Calculated properties

K₂NaTlI₄ in P2/m, neutral I vacancy defect (next to 3 K, 2 Na and 1 Tl), 32-atom cell, chemical potentials of the pure elements by GGA-PBEsol -> formation enthalpy 3.44 eV
Sr₂Pt₂InSn₃ in Cm by r2SCAN meta-GGA -> average volume per atom 25.0 Å³ per atom
ScCoZn in P31m, neutral H interstitial, 27-atom cell by GGA-PBEsol -> greatest distance moved by any host atom 0.067 Å
TaPtSe₅ in Cmcm, isolated sheet, 1 monolayer by r²SCAN+D3(BJ) -> E_form -0.51 eV atom⁻¹
SrSiS3 in Pm-3m by WC -> average DOS within approximately ±0.4 eV of the Fermi level 0.404 states/eV per atom
MgRuNiGa in F4̄3m, (110) facet, film 10.5 angstroms in thickness by r²SCAN+rVV10 -> calculated bandgap energy 0.00 eV
Al8P2As3Sb3 in Cm, Se substituting for Sb (site 1 of 3), 1 in 12 by GGA-PBEsol (remark: doubtful) -> substitution energy -0.65 eV
Ta₂NbWC₃ in R3m by PET-MAD-S 1.6 (machine-learned potential) -> wavenumber of the lowest-lying optical phonon at the Brillouin zone centre (negative if imaginary) 56.71 cm^-1
Ti₂TaVO₈ in Imm2 by GGA-PBEsol -> cell parameter a 6.522 Å, b-axis lattice constant 6.563 Å, lattice parameter c 5.931 Å, theoretical density 5.960 g/cm³, mean NN distance 1.953 Å, mean nearest-neighbour (NN) distance of titanium for a coordination number of 6 1.967 Å
WP2 in Cmc21, Au substituting for W, 12.5% Au by r2SCAN meta-GGA -> cell parameter a 3.199 Å, b-axis lattice constant 11.32 Å, lattice parameter c 5.034 Å, ⟨d_NN⟩ (dopant site, 7-fold coordination) 2.626 Å, change in average atomic volume 2.708 %
Zr₂TiMo₃N₆ in P312, P substituting for N, 1-in-18 replacement by HSE06 hybrid DFT (remark: doubtful: it includes the strain energy of another functional's geometry) -> substitution energy 1.88 eV
ordered ZnSe₀.₄Te₀.₆ in Imm2, neutral Li in an interstitial position, 30-atom cell, chemical potentials of the pure elements by r²SCAN+SOC (remark: doubtful: it includes the strain energy of another functional's geometry) -> formation enthalpy 0.66 eV